We ran DFT (r2SCAN) on Au6Sn2Si (P21/c) and found that its states at the Fermi level is 0.36 per eV per atom.
We ran DFT (r2SCAN) on La2Rh2O7 (Fd-3m, cubic) and found that its states at the Fermi level is 0.25 per eV per atom.
When TiAsTe4 (C2/m, monoclinic) is calculated with r²SCAN+rVV10, the states at the Fermi level is 0.44 per eV per atom.
When Ca3Cu2Ge4 (C2/m, monoclinic) is calculated with DFT (r2SCAN), the states at the Fermi level is 0.37 per eV per atom.
When Hf3Fe2In (P4/mmm, tetragonal) is calculated with DFT (r2SCAN), the states at the Fermi level is 0.57 per eV per atom.
When AgSb4Se7 (P-3m1, trigonal) is calculated with r²SCAN+rVV10, the states at the Fermi level is 0.30 per eV per atom.
We ran DFT (r2SCAN) on Sc6P2SeS3 (C2/m, monoclinic) and found that its states at the Fermi level is 0.39 per eV per atom.
When Zr3Co2Si4 (C2/m) is calculated with DFT (r2SCAN), the states at the Fermi level is 0.30 per eV per atom.
When LaCo2Zn9 (I4_1/amd, tetragonal) is calculated with DFT (r2SCAN), the states at the Fermi level is 0.44 per eV per atom.
When MnNbRhSe4 (Cm, monoclinic) is calculated with DFT (r2SCAN), the states at the Fermi level is 0.26 per eV per atom.
When Sr3ZnGe2 (Pnma, orthorhombic) is calculated with DFT (r2SCAN), the states at the Fermi level is 0.32 per eV per atom.
When Ru2Al9 (P2_1/c, monoclinic) is calculated with DFT (r2SCAN), the states at the Fermi level is 0.38 per eV per atom.